formula & case & method & remark & result \\
\hline
gas-phase reaction InMe2(NEtMe) → InMe2(NHMe) + C2H4 & - & transition-state theory on r2SCAN-D4//PBE0-D3(BJ) & not checked against measurements & log10 of the high-pressure rate constant in s⁻¹ (200 °C) -14.3; log10 of the high-pressure rate constant in s⁻¹ (300 °C) -9.5; log10 of the high-pressure rate constant in s⁻¹ (400 °C) -6.0 \\
ML GeSe (structure type: SnS) & strained by +2% along armchair and clamped along zigzag, atoms relaxed from a polar structure & r2SCAN & not checked against measurements & lattice constant along the armchair axis 4.848 Å; lattice constant along the zigzag axis 3.753 Å; thickness between its outer atomic planes 2.61 Å; polar displacement of the metals along the armchair axis 0.696 Å; in-plane 2D polarization 519 pC/m; effective charge of a metal atom over its polar displacement 4.2 e \\